Q: What does rev-vdW-DF2 give for Sn₃S₅Te [#156] (on the lattice of Zr3S5Te)?
A: The D(E) averaged from about 0.2 eV below to about 0.2 eV above E_F is 0.262 states/eV per atom.

Q: What does DFT (LDA) give for ScICl [#12]?
A: The D(E) averaged from about 0.4 eV below to about 0.4 eV above E_F is 0.766 states/eV per atom.

Task: estimate the evGW0@r2SCAN result for CrAl [Fd-3m] (+3% biaxial strain in the (110) plane).
Answer: calculated energy band gap 0.66 eV

Q: What does AM05 give for PbTlIBr₂ [#36]?
A: The V/N is 37.3 Å^3/atom.

Task: estimate the MACE-MPA-0 (machine-learned potential) result for Th4N2Bi2SO [C222].
Answer: formation energy from the elements -1.69 eV atom⁻¹

Q: What does DFT (r2SCAN) give for HgN₄H₈Cl₂ [#12]?
A: The V/N is 10.4 Å^3/atom.

Task: estimate the DFT (r2SCAN) result for the calcium titanium oxide Ca₄Ti₃O₁₀ [#139].
Answer: orientationally averaged effective hole mass (harmonic average) 1.296 m_e

Q: What does rev-vdW-DF2 give for Ge₂Bi₂S₅ [#164]?
A: The calculated minimum vertical band gap is 0.593 eV.

Q: What does HSE12s give for intermetallic Ti₂MoAl [#123]?
A: The D(E) averaged from about 0.2 eV below to about 0.2 eV above E_F is 0.432 states/eV per atom and the average electron speed at the Fermi level is 5.208 10⁵ m/s.

Task: estimate the DFT (LDA) result for Pt₂Hf₂S₃Se₅ [#156] (+2% uniaxial strain along [1-100]).
Answer: calculated energy band gap 0.25 eV

Task: estimate the hybrid DFT (HSE06) result for In₂NBi [#129] (on the lattice of La2NBi).
Answer: D(E) averaged from about 0.2 eV below to about 0.2 eV above E_F 0.540 states/eV per atom

Q: What does TPSS give for intermetallic Fe₃Co₅Pd₂ [#156]?
A: The total magnetic moment per atom is 1.71 Bohr magnetons per atom.